First-principles data

Q: What does rev-vdW-DF2 give for TaMoSe2Te2 (No. 187) (+1.2% uniaxial strain along [1-100])?
A: The theoretical E_gap is 0.00 eV.

Task: estimate the PBEsol result for TiNb2TaSi4 (No. 25).
Answer: electronic DOS in a window of about ±0.2 eV centered on the Fermi energy 0.455 states/eV per atom

Q: What does PBE give for IrPt2NiSi4 (No. 6) (+1.5% biaxial strain in the (100) plane)?
A: The distance from Si to its farthest first-shell neighbor is 2.814 angstrom and the (100) out-of-plane strain is -1.041 %.

Q: What does PBE give for Al3GaS6 (R3) (+2.25% uniaxial strain along [0001], other dimensions held)?
A: The average nearest-neighbor distance is 2.411 angstrom, the d_min(S–first shell) is 2.402 angstrom and the distance from S to its farthest first-shell neighbor is 2.603 angstrom.

Task: estimate the PBEsol result for Li2NbOsO6 (No. 146) (-2.4% biaxial strain in the (0001) plane).
Answer: electronic DOS in a window of about ±0.2 eV centered on the Fermi energy 0.425 states/eV per atom, spin polarisation near the Fermi level 41.94 % and maximum local spin moment 0.860 Bohr magnetons

Task: estimate the LDA result for L11 PtCu (R-3m) (+1% biaxial strain in the (0001) plane, other dimensions held).
Answer: average Fermi velocity 7.398 10⁵ m/s, energy difference ΔE with respect to the unstrained lattice 4.240 meV/atom and mean in-plane stress (negative in compression) 5.540 GPa

Task: estimate the LDA result for FeBN2 (P-3m1) (at 2 GPa).
Answer: electronic DOS in a window of about ±0.2 eV centered on the Fermi energy 0.444 states/eV per atom

Task: estimate the PET-MAD-S 1.6 (machine-learned potential) result for Nb6AlSb (Pm-3) (+1.5% uniaxial strain along [111]).
Answer: energy difference ΔE with respect to the unstrained lattice 1.816 meV/atom and uniaxial stress σ (positive in tension) 2.215 GPa

Q: What does PBE give for Ti5HfCN5 (No. 8)?
A: The heat of formation is -1.61 eV/atom.

Task: estimate the SCAN result for PtSe (No. 84).
Answer: theoretical E_gap 0.26 eV

Task: estimate the vdW-DF-C09 result for TaNbN2 (No. 187) (remark: without LO-TO splitting).
Answer: highest phonon wavenumber at q = 0 (without LO–TO splitting) 663 cm^-1

Task: estimate the vdW-DF-cx result for Ga3P2N (No. 36) (+2.4% uniaxial strain along [001], other dimensions held).
Answer: hole eff. mass (directional harmonic avg.) 0.268 mₑ, energy difference ΔE with respect to the unstrained lattice 6.457 meV/atom and uniaxial stress σ (positive in tension) 4.904 GPa

Q: What does LDA give for monoclinic aluminum niobate (No. 12)?
A: The hole eff. mass (directional harmonic avg.) is 2.683 mₑ.

Q: What does SCAN give for titanium orthosilicate (No. 3) (+2.25% uniaxial strain along [010], other dimensions held)?
A: The theoretical smallest direct gap is 4.461 eV.

Q: What does revPBE give for rock-salt CaTe (Fm-3m)?
A: The relative permittivity εr (electronic contribution, averaged over directions) is 6.389, the polarization-averaged long-wavelength refractive index is 2.528 and the signed birefringence (nε − nω) is 0.000.

Q: What does PBE give for rutile tungsten dioxide?
A: The lattice parameter along the a axis is 4.997 angstrom, the c-axis lattice parameter is 2.700 angstrom, the density is 10.63 g cm⁻³ and the average nearest-neighbor distance is 1.982 angstrom.
Measurements on WO2 (P21/c) find a density of 10.8 g/cm³.